W7MoS16 (R3m) by HSE06+D3 => calculated energy gap 1.31 eV
Ca4Ti4O11 (P1) by r2SCAN+U => shear modulus μ 82 GPa, modulus of elasticity in tension 209 GPa
Al2SiTe (I-42d), (110) facet by the study of adsorption in HSE06 (starting from r2SCAN's structures) => HSE06 ΔE_ads(H) -0.14 eV
Mo2Te3Se (P3m1) by HSE06+D3 => calculated energy gap 0.77 eV
BaAg3Te3 (P6_3/m) by DFT (r2SCAN) (remark: another defect is cheaper) => lowest E_f (antisite pair) 1.73 eV
Lu2NiIn2Sn4 (Cmmm), (041) facet, without spin polarization by DFT (r2SCAN) => surface formation energy 0.94 J/m²
AlTe8Se7O32 (P1) by r2SCANh => calculated E_gap with SO coupling 1.48 eV, calculated density 4.62 g/cm^3, energy relative to the most stable decomposition products 76 meV atom⁻¹
CsSn2Br5 (I4/mcm) by r2SCAN+rVV10 => net magnetization 0.00 μ_B/atom